r2SCAN+rVV10 run on non-crystalline HfO₂ with 6.7 surface OH groups per square nanometer, reaction O-H* + HfCl4 → O-HfCl3* + HCl at a full inhibitor layer of dichlorodimethylsilane (bound by SiMe2Cl2 + H* → SiC2H6Cl* + HCl; 3.3 per nm²), surface cell area 1.19 nm² (remark: one patch of a glass that a learned potential made) finished: reacting H–Cl bond distance at the saddle point = 1.41 Å, reacting Hf–O bond distance at the saddle point = 2.11 Å, r_TS(O–H), shortest of 3 reacting contacts = 1.00 Å, longest reacting O–H bond distance in the transition-state structure, of 3 = 3.18 Å, reacting Hf–Cl bond distance at the saddle point = 2.65 Å
r2SCAN+rVV10 run on clean TiN(100), Mo(CO)6 adsorbed on a full inhibitor layer of (dimethylamino)dimethyl(octyl)silane (bound by SiMe2(nOct)(NMe2) → SiC12H28N* + ½ H2; 1.1 per nm²), surface cell area 1.78 nm² (remark: not checked against measurements) finished: molecular adsorption energy, E(surface + molecule) − E(surface) − E(molecule) = -1.20 eV
transition-state theory on r2SCAN+rVV10 run on bare (0001) face of ruthenium, HfCl4 adsorbed on a full inhibitor layer of acetone (bound by acetone → C3H5O* + ½ H2; 4.4 per nm²), supercell area 1.57 nm², p_gas = 10 Pa (remark: not checked against measurements; it binds more strongly between the inhibitors; rates may be too high at low temperature; the inhibitors move aside, over an unknown barrier; with estimated vibrations) finished: log10 of the fractional coverage of physisorbed or chemisorbed intact molecules in equilibrium with the gas at 250 °C, not counting reactions = -7.3
transition-state theory on r2SCAN+rVV10 run on bare (110) face of tungsten, reaction MoCl5 → MoCl4* + Cl* at a full inhibitor layer of imidazole (bound by imidazole → C3H3N2* + ½ H2; 6.1 per nm²), supercell area 1.48 nm², p_gas = 10 Pa (remark: not checked against measurements; each molecule is taken to wait as the bound ion; the adsorbed precursor is ionized, so this holds only at about one per cell; the inhibitors move aside, over an unknown barrier; with estimated vibrations) finished: log10 A (s⁻¹), reaction from the adsorbed state, 400 °C = 11.4, log10 of the surface reaction rate constant relative to the adsorbed state, k in s⁻¹, T = 400 °C = 2.7
transition-state theory on ωB97M-V//r2SCAN+rVV10 run on non-crystalline SiO₂ with 4.1 surface OH groups per square nanometer, bis(ethylcyclopentadienyl)ruthenium adsorbed on a full inhibitor layer of phenol (bound by phenol + OH* → C6H5O* + H2O; 4.1 per nm²), less one molecule per cell,, surface cell area 1.45 nm² (remark: not checked against measurements; one patch of a glass that a learned potential made; the slab has a lower form; with estimated vibrations) finished: Arrhenius activation energy for molecular desorption (250 °C) = 0.97 eV, decadic logarithm of the molecular desorption rate constant in s⁻¹ at 150 °C = 6.7, decadic logarithm of the molecular desorption rate constant in s⁻¹ at 250 °C = 8.9, decadic logarithm of the molecular desorption rate constant in s⁻¹ at 350 °C = 10.4
optB88-vdW//r2SCAN+rVV10 run on bare (111) face of copper, reaction Ru(tmm)(CO)3 → Ru(tmm)(CO)2* + CO* (Ru(tmm)(CO)3 = tricarbonyl(trimethylenemethane)ruthenium) at a full inhibitor layer of HCOOH (bound by HCOOH → CHO2* + ½ H2; 6.7 per nm²), surface cell area 1.48 nm² (remark: not checked against measurements; a lower path may exist; from a constrained structure, not a true saddle; the inhibitors move aside, over an unknown barrier) finished: transition-state level, with the zero of energy at the separated reactants = 1.23 eV, ΔE‡ (from the adsorbed state) = 1.85 eV, ΔE_TS, inhibited minus uninhibited surface, each at its best site = 1.27 eV